Computed values

H2* + Cl* → HCl* + H* on Ti5Si3 (0001), mixed Si–Ti terminated surface
functional: RPBE//rev-vdW-DF2
remark: not checked against measurements; the program warned about an electronic state
reaction energy E_rxn, non-interacting separate adsorbates: 1.17 eV